## TaSi2 (P3212, no. 153), neutral tantalum vacancy, calculated in a cell of 27 atoms
DFT-r2SCAN results
mean outward shift of the defect site's first shell of neighbours: -0.076 Å
largest shift of a host atom: 0.172 Å

## HgSn2PbTe4 (P2/m, no. 10), neutral tellurium-on-tin antisite (site 1 of 2), calculated in a cell of 32 atoms
DFT-r2SCAN results
mean outward shift of the defect site's first shell of neighbours: 0.014 Å
largest shift of a host atom: 0.097 Å

## LaAl2Si2 (P-3m1), neutral Si vacancy, 45-atom cell
DFT-r2SCAN results
mean outward shift of the defect site's first shell of neighbours: -0.138 Å
largest shift of a host atom: 0.210 Å

## Mg2BaS3 (Immm, no. 71), neutral magnesium vacancy, calculated in a cell of 30 atoms
DFT-r2SCAN results
mean outward shift of the defect site's first shell of neighbours: 0.081 Å
largest shift of a host atom: 0.143 Å

## RbCaCl3 (R3c), neutral Rb vacancy, 30-atom cell
DFT-r2SCAN results
mean outward shift of the defect site's first shell of neighbours: 0.116 Å
largest shift of a host atom: 0.175 Å

## SnGe3Se8 (C2, no. 5), neutral germanium vacancy (site 2 of 2), calculated in a cell of 36 atoms
DFT-HSE06 results
mean outward shift of the defect site's first shell of neighbours: -0.416 Å
largest shift of a host atom: 2.297 Å

## Ca2MnSnSe4 (P2/m), neutral Se vacancy (next to 3 Ca, 1 Mn and 2 Sn), 32-atom cell
DFT-HSE06 results
mean outward shift of the defect site's first shell of neighbours: -0.045 Å
largest shift of a host atom: 0.390 Å

## Sn2SSe3 (Pmn21, no. 31), neutral sulfur vacancy, calculated in a cell of 24 atoms
r2SCAN+D3(BJ) results
mean outward shift of the defect site's first shell of neighbours: 0.041 Å
largest shift of a host atom: 0.614 Å

## GaPt5As (P4/mmm, no. 123), neutral platinum-on-arsenic antisite, calculated in a cell of 28 atoms
DFT-r2SCAN results
mean outward shift of the defect site's first shell of neighbours: 0.078 Å
largest shift of a host atom: 0.107 Å

## ZnHgCd4S6 (P3m1, no. 156), neutral sulfur vacancy (site 1 of 6), calculated in a cell of 36 atoms
DFT-r2SCAN results
mean outward shift of the defect site's first shell of neighbours: -0.348 Å
largest shift of a host atom: 0.502 Å

## TiSi (Cmcm, no. 63), neutral silicon vacancy, calculated in a cell of 24 atoms
DFT-r2SCAN results
mean outward shift of the defect site's first shell of neighbours: -0.011 Å
largest shift of a host atom: 0.149 Å

## Cu2NiSnO4 (P2/m), neutral Ni vacancy, 32-atom cell
DFT-r2SCAN results
mean outward shift of the defect site's first shell of neighbours: 0.207 Å
largest shift of a host atom: 0.281 Å